Computed values

Mg₃CdZn₂S₆ (space group R3m), P substitutional on S (site 5 of 6), substituted fraction x = 1/18 / r2SCAN / length of lattice vector a 3.951 Å / lattice parameter c 58.78 Å / average distance from the impurity site to the 4 nearest atoms 2.441 Å / atomic volume change ΔΩ/Ω_0 0.066 %
WMo₄S₄Se₆, two-dimensional structure / PBEsol / length of lattice vector a 3.218 Å / cell length b 27.82 Å / thickness between the outermost atoms 3.505 Å